Within r²SCAN+rVV10, NaAlI₄ in I4̄ is found to have a highest effective piezoelectric constant e33 along any direction of 0.18 C/m².

Within DFT (PBEsol), NaCuH₃ in Pm3̄m is found to have a ΔEf of -0.1 eV/atom.

Within DFT (r2SCAN), TlGeBr₃ in R3̄ is found to have a total magnetic moment per atom of 0.0 μB/atom.

SrMg₃O₄ in I4̄2m was studied in hybrid DFT (HSE06), where its theoretical direct band gap equals 4.67 eV and its mass density equals 3.60 g/cm3.

Within DFT (r2SCAN), SrMgGe2O6 in C2/c is found to have a mass density of 4.68 g/cm3, an energy relative to competing phases of -19 meV per atom and a crystal binding energy relative to isolated atoms of 5.29 eV/atom.

Within DFT (r2SCAN), BaMn2N2 in I4/mmm is found to have an effective mass of electrons of 0.49 m_e.

Ba₂MgMoN₄ in P3₁21 (gap: HSE06, wavelength: 589, thickness: 500) was studied in PBEsol with independent particles and HSE06's gap, at 589 nm, where its sub-direct-gap refractive index n(589 nm) equals 2.54 and its birefringence Δn at 589 nm for a photon energy below the direct gap equals 0.049.

Within DFT (r2SCAN), ZnBe₂S₃ in Imm2 is found to have a theoretical energy gap of 3.4 eV.

Sr(ClO₂)₂ in Ccce was studied in derived from perturbation theory for the dielectric response (r²SCAN), where its in-plane birefringence Δn equals 0.007.

Within hybrid DFT (HSE06), KBaCoH6 in F-43m is found to have a theoretical direct band gap of 4.35 eV.

Within PBEsol with the coupling to phonons, Tc₂Al in I4/mmm is found to have a Sommerfeld coefficient of 5.59 mJ/(mol K²).

LiNbAl₂ in I4/mmm was studied in DFT (r2SCAN), where its highest Γ-point phonon frequency without LO–TO splitting equals 434 cm^-1, its minimum optical vibrational frequency equals 207 cm^-1 and its RMS phonon frequency equals 271 cm^-1.

LaNi₂Sb₂ in I4/mmm was studied in DFT (r2SCAN), where its total magnetic moment per atom equals 0.0 μB/atom.

Within DFT (r2SCAN), NaSrNiGe in Cmcm is found to have an optical transmission window width above the lowest-energy plasmon of 0.00 eV, a width of the spectral range with hyperbolic behavior of 0.00 eV, a C* value in CIELAB colour space of 14, a CIELAB lightness of 78, an a* value of -2 and a CIE b* of 13.

Within DFT (r2SCAN), low-BaSi₂O₅ (remark: without LO-TO splitting) is found to have a highest phonon wavenumber at q = 0 (without LO–TO splitting) of 1174 cm^-1.

CuGaSbI in R3m was studied in DFT (PBE), where its total magnetic moment per atom equals 0.0 μB/atom.

Within DD-r²SCANH with spin-orbit coupling, Sr₂ZnP₂ in Pmmn is found to have a theoretical energy gap of 1.3 eV.

Within DFT (r2SCAN), SrPt₂Cd₄ in P4₂/mnm is found to have a ΔEf of -0.5 eV/atom.

Within DFT (r2SCAN), MoAl₁₂ in Im3̄ is found to have a mass density of 3.26 g/cm3, an energy relative to competing phases of 15 meV per atom, a crystal binding energy relative to isolated atoms of 3.86 eV/atom and a density of states at the Fermi energy of 0.27 per eV per atom. When it is measured, the density is 3.28 g/cm³ (pycnometric).

KIn5S8 in C2/m was studied in hybrid DFT (HSE06), where its theoretical direct band gap equals 2.40 eV.

Within DFT (r2SCAN), chalcopyrite LiInS₂ is found to have a ΔEf of -1.1 eV/atom.

Li₂PdPt in P6̄m2 (wavelength: 633, thickness: 10) was studied in r²SCAN, for the best-conducting or the mean polarisation, where its energy ħω_pl of the lowest plasma resonance (highest-conductivity or mean polarisation) equals 8.26 eV.

Within DFT (r2SCAN), HfCuSi₂ in P4/nmm is found to have an atomic volume of 15 A^3/atom.

Li₃(CN₂)(OCN) in P3m1 was studied in hybrid DFT (HSE06), where its atomic volume equals 12 A^3/atom.